Simulation summary

Formula  Symmetry  Case  Theory  Remark  Result
RuGe  Pnma, orthorhombic  -  rMS-RPBEl  -  average DOS within approximately ±0.2 eV of the Fermi level 0.789 states/eV per atom
cesium tetrafluoromanganate(II)  I4/mmm, tetragonal  -  rSCAN  doubtful: it includes the strain energy of another functional's geometry  E_f -3.0 eV per atom
C6H8O4  P1, triclinic  biaxially strained by +3.6% in the (010) plane  rVV10  -  theoretical E_gap 3.3 eV
Pb3CdSe4  I4/mmm, tetragonal  I4/mmm ordering  PET-OMat-S (machine-learned potential)  -  highest Γ-point phonon frequency of the simulation cell 148.4 cm⁻¹; energy relative to the ordered P4/mmm structure 2.915 meV atom⁻¹